DFT results

crystal	symmetry	functional	result
cristobalite-like GeSe2	I-42d	r2SCAN+rVV10	incompressibility 23 GPa
Rb2Hg6S7	P42nm	HSE06	computed smallest direct gap 1.52 eV